Simulation summary

β-Si3N4(0001) with 6.0 OH and 6.0 NH per nm², reaction O-H* + Ru(dmbd)(CO)3 → O-Ru(CO)3(dmbd·H)* (Ru(dmbd)(CO)3 = tricarbonyl(2,3-dimethylbutadiene)ruthenium), 1.50 nm² cell
functional: optB88-vdW//r²SCAN+rVV10
remark: not checked against measurements; the slab has a lower form
reaction energy (from the separated reactants to the adsorbed products): -0.62 eV

F atom transfer from adsorbed CF3C(O)CC(CF)O to the Al-terminated θ-CuAl2(001) surface, leaving CC(O)CC(CF3)O*
functional: RPBE//rev-vdW-DF2
remark: not checked against measurements; the surface itself rearranges
reaction energy (each species adsorbed separately): -2.01 eV

B2* → 2 B* on Ni/Si-terminated NiSi(111)
functional: r²SCAN+rVV10//rev-vdW-DF2
remark: not checked against measurements
reaction energy (each species adsorbed separately): -0.68 eV

bare Mo(110), reaction [C4H9S]* + MoCp2H2 → H* + [C4H9S]MoH(C5H5)2 (MoCp2H2 = bis(cyclopentadienyl)dihydridomolybdenum) at a full inhibitor layer of butanethiol (bound by BuSH → C4H9S* + ½ H2; 5.9 per nm²), 1.54 nm² cell
functional: r²SCAN+rVV10
remark: not checked against measurements; other bonds change too
reaction energy (from the separated reactants to the adsorbed products): 3.68 eV
reaction energy (from the separated reactants to the separated products): 2.07 eV

H-covered Si(001)-2×1, reaction SiHSiH3(g) + H* → SiH2(SiH3)* (insertion in a surface bond) at a surface Si atom, 2.36 nm² cell
functional: r²SCAN+rVV10
remark: not checked against measurements; a structure isn't fully relaxed
reaction energy (from the separated reactants to the product): -3.02 eV

hydroxylated monoclinic HfO2(-111) surface with terminal and bridging OH densities of 2.3 and 2.3 nm⁻², respectively, reaction O-H* + SiMe2(NMe2)2 → O-SiMe2(NMe2)* + HNMe2 (first ligand exchange), cell cross-section 1.31 nm² parallel to the surface
functional: rev-vdW-DF2//r²SCAN+rVV10
remark: not checked against measurements; other bonds change too
reaction energy (from the separated reactants to the separated products): -1.12 eV
reaction energy (from the separated reactants to the adsorbed products, before desorption): -1.40 eV
desorption energy of the gaseous product: 0.28 eV

(110) surface of ZnF2, ligand transfer F* + Hhfac → hfac* + HF, which hands hfac to a top Zn atom (originally bonded to 5 F), simulation cell with a 1.65 nm² cross-section parallel to the surface
functional: r²SCAN+rVV10
remark: not checked against measurements; the product has a lower form
reaction energy (from the separated reactants to the separated products): -0.15 eV

CH3C(O)CHC(CH2)O ligand transfer from adsorbed Rh(CH3C(O)CHC(CH2)O)(acac) to the Rh(211) surface leaving adsorbed Rh(acac), acac: acetylacetonate
functional: RPBE//rev-vdW-DF2
remark: this method puts whole depositions too far uphill
reaction energy (each species adsorbed separately): -0.36 eV

bare Ru(0001) surface, reaction HfI4 → HfI3* + I* at a full inhibitor layer of butylphosphonic acid (bound by BuPO3H2 → PC4H10O3* + ½ H2; 5.7 per nm²), less one molecule per cell,, cell footprint 1.57 nm²
functional: rev-vdW-DF2//r²SCAN+rVV10
remark: not checked against measurements; includes a rearrangement of the surface; the inhibitors move aside, over an unknown barrier; the reference layer relaxed to a lower form
reaction energy (from the separated reactants to the adsorbed products): -3.47 eV

methylated amorphous SiO2 with 2.8 Si-CH3/nm² and 1.4 OH/nm² (model of SiOCH), reaction O-H* + Si(OH)(OtBu)3 → O-Si(OH)(OtBu)2* + tBuOH (Si(OH)(OtBu)3 = tris(tert-butoxy)(hydroxy)silane), cell footprint 1.45 nm²
functional: HSE06-D3(BJ)//r²SCAN+rVV10
remark: not checked against measurements; one patch of a glass that a learned potential made; the slab may have a lower form
reaction energy (from the separated reactants to the adsorbed products): -1.22 eV
reaction energy (from the separated reactants to the separated products): -0.67 eV
reaction energy (from the separated reactants to the separated products, with the surface annealed): -0.87 eV
desorption energy of the gaseous product: 0.54 eV

AlN(0001) slab in which three of every four top aluminum atoms carry NH2 and the fourth carries NH3, reaction Mo(CO)6 → Mo(CO)5* + CO, cell footprint 1.00 nm²
functional: HSE06-D3(BJ)//r²SCAN+rVV10
remark: not checked against measurements; the polar slab has an unscreened field
reaction energy (from the separated reactants to the adsorbed products): -0.01 eV
reaction energy (from the separated reactants to the separated products): 0.19 eV
desorption energy of the gaseous product: 0.21 eV

reaction BF* + H* → HF* + B* on Ir(211)
functional: r²SCAN+rVV10//rev-vdW-DF2
remark: not checked against measurements
reaction energy (each species adsorbed separately): 1.87 eV